* AgCuBr2 [No. 160], ε_[0001] = -1%, uniaxial: GFN1-xTB (tight binding) average volume per atom 28 Å³ per atom
* NbCrS4, sheet: HSE03 (remark: not the ground state) max. atomic spin moment ms 2.976 μB